DFT results

HSE06 predicts that Ti₃CrRu₄ [#123] has a density of states within about 0.2 eV of the Fermi level of 0.252 states/eV per atom, a spin polarisation near the Fermi level of 31.21 % and a largest spin moment on one atom of 2.958 μB.
r²SCAN+rVV10 predicts that Co₂InSn₂Pb [#65] has a volume of 18.4 Å³/atom.
HSE06 predicts that ordered PbS₀.₂Se₀.₄Te₀.₄ [#12] has a calculated widest gap near the Fermi level of 0.869 eV and a calculated gap between filled and empty levels of 0.869 eV.
HSE06 predicts that the TiCoSi₄ (112̄0) surface [#166] (7.2 Å thick film) has a calculated band gap of 0.00 eV.
mBEEF gives a neutral Ba vacancy in Ba2AuO2Cl [R-3m] (42-atom cell, from the pure elements) (remark: doubtful: it includes the strain energy of another functional's geometry) a formation energy of 7.52 eV.
r²SCAN+SOC gives a neutral Ag vacancy in ScAgZn2 [Fm-3m] (32-atom cell) a density of states within about 0.4 eV of the Fermi level of 0.415 states/eV per atom.
PBEsol gives W₃GaAl₃Ge₂ [#5] a volume of 14.9 Å³/atom.
MS0 predicts that ordered MgHf₀.₇₅Zr₀.₂₅RhGa [#215] has a formation energy of -0.59 eV/atom.
r²SCAN predicts that the (110) surface of Hf3ZrC4 [P4/mmm] (11.6 Å film) has a mean distance to the nearest neighbour of 2.281 Å, a distance between the film's outermost nuclei of 9.338 Å and a shortest distance between two atoms of 2.221 Å.
r²SCAN+D3(BJ) gives the RbNa₂TaSe₄ (100) surface [#121] (3.8 Å thick film) a surface energy of 0.33 J/m2.
r²SCAN+SOC gives the ordered Hf₀.₅Zr₀.₅WC₂ (010) surface [#12] (7.9 Å thick film) (remark: doubtful: it includes the strain energy of another functional's geometry) a surface energy of 3.03 J/m2.
HSEsol+SOC predicts that the ZrAuGa (110) surface [#62] (6.9 Å thick film) (remark: doubtful: it includes the strain energy of another functional's geometry) has a surface energy of 1.98 J/m2.
optB88-vdW gives a Ni-for-Al substitution in theta-Al₂Cu (doped with 25% nickel) a density of states within about 0.4 eV of the Fermi level of 0.409 states/eV per atom.
r²SCAN gives the Hf₂Ti₂BiSb (100) surface [#107] (4.0 Å thick film) a density of states within about 0.2 eV of the Fermi level of 1.085 states/eV per atom.
PBEsol gives a (001)-oriented film of Hf₂Pd₂Au (thickness ≈ 10 Å, indices referred to the ordered cell, Cu substituted for the outermost Au) a density of states within about 0.2 eV of the Fermi level of 0.787 states/eV per atom.
PET-OMat-S (machine-learned potential) predicts that the Ba₃SnCl₂ (010) surface [#71] (9.9 Å thick film) has a surface energy of 0.23 J/m2.
HSE06 gives the (110) surface of V3W [Fm-3m] (6.4 Å film) a calculated band gap of 0.00 eV.
AM05 gives Hf substituting for V in VZn7 [Fm-3m] (1 in 4) a density of states within about 0.4 eV of the Fermi level of 0.489 states/eV per atom.
PBEsol predicts that a Rh-for-Ge substitution in In₂Ge₂O₇ [#227] (1 in every 8 substituted) has a net spin moment of the cell of 1 μB and a largest spin moment on one atom of 0.510 μB.
HSE06 gives Y substituting for Ho in Rb2NaHoF6 [I4/m] (1 in 4) a calculated widest gap near the Fermi level of 7.645 eV, a calculated gap between filled and empty levels of 7.645 eV, a net spin moment of the cell of 12 μB and a largest spin moment on one atom of 3.928 μB.
HSE06 gives a neutral Ba interstitial in Ba2SrCa [P4mm] (32-atom cell, from the pure elements) (remark: doubtful: it includes the strain energy of another functional's geometry) a formation energy of 1.73 eV.
HSE06 predicts that the (10-10) surface of Ta2Ni3Ge [P63/mmc] (12.6 Å film) has a work function of 4.29 eV.
HSE06 gives Na₃Ag₂AuC₆ [#12] (remark: doubtful: two programs disagree under PBEsol) a mean distance from Au to its 2 nearest neighbours of 1.990 Å.
HSE06 gives C substituting for Ge in GeSi7 [P2/c] (1 in 4) (remark: doubtful: it includes the strain energy of another functional's geometry) a substitution energy of 1.24 eV.